Computed values

compound & space group & system & functional & remark & result \\
\hline
ZrPtCuAl & F-43m & - & r²SCAN & - & a-axis length 6.335 Å; crystal density 9.847 g/cm³; mean NN distance 2.743 Å; minimum nearest-neighbour distance 2.743 Å \\
Sc3Ru2Ir & P4/mmm & neutral Ru-on-Sc antisite (next to 4 Ir and 4 Ru), 24-atom cell, from the pure elements & PET-OMat-S (machine-learned potential) & - & formation enthalpy 2.4 eV \\
layered LiMoO2 & R-3m & (10-10) surface, 5.6 Å film & HSE & doubtful & E_vac − EF 4.4 eV \\
Mg2Zn2Se3Te & Cm, No. 8 & - & r²SCAN & - & calculated Eg (direct) 2.057 eV \\